DFT results

Calculations on B randomly substituted for Al in cubic NiAl [Pm-3m] (defect-to-lattice-site ratio 6.1:100, corresponding to 12% of the aluminum positions) with GGA-PBEsol (remark: many defects may have changed form on relaxing) yield a typical distance from B to the nearest B of 3.38 Å, a typical distance from B to the nearest Al of 2.60 Å, a typical distance from B to the nearest Ni of 2.06 Å, a typical distance from Al to the nearest Al of 2.74 Å, a typical distance from Al to the nearest Ni of 2.42 Å and a typical distance from Ni to the nearest Ni of 2.60 Å.